First-principles data

Q: What does r²SCAN give for an O atom (bonded to 1 Ga and 2 Zn at 1.81 to 1.98 Å) in a-InGaZnO4 (low density, 4.75 g/cc) (defect-free, quenched sample 1) (remark: such values missed their lab check; a learned potential made the glass)?
A: The ¹⁷O QCC (C_Q) is 5.22 MHz and the quadrupole asymmetry parameter η is 0.56.